| Crystal | Case | Method | Remark | Ti 2p3/2 binding energy (referenced to the Fermi level, calibrated to one measured line) [eV] |
|---|---|---|---|---|
| clean (001)-oriented C54 TiSi2 surface | surface Ti atom (bonded to 8 Si, and to F of the adsorbate; 0.1 Å above the adsorbate-free surface's top heavy atom; one of 2 alike) beside reacted hexafluorobutadiene (split into C4F3 (on Si and Ti) and 3 × F (on Ti)), coverage = 0.64/nm2 | r2SCAN ΔSCF on r2SCAN+rVV10 geometries | its lab check passed, but had no case like this; the thin slab distorts; the surface is metastable, as it has a lower form; its calibration, in a metal, may not carry over; other products may be lower | 454.46 |